SiO2 on (001) silicon (model 2), Si atom (bonded to 1 O at 1.65 Å and 3 Si at 2.31 to 2.38 Å; 1.7 Å from the defect's centre; 1.2 Å into the Si from the interface) at an O vacancy with added H (charge -1; 1.1 Å into the Si from the interface) in a stack | PBEsol ΔSCF on HSE06 geometries (remark: atoms' shifts narrowly missed their lab check; one small model of the interface; the passivant doesn't stay bonded at the defect; the frozen core made Si's shifts 12% too large in test molecules) | Si 2p core-level shift relative to the mean binding energy inside defect-free Si: 0.43 eV | initial-state contribution to the Si 2p core-level shift relative to the mean line position inside the defect-free Si: 0.08 eV | Si 2p BE shift due to core-hole screening, relative to the mean line inside the Si in the absence of the defect: 0.35 eV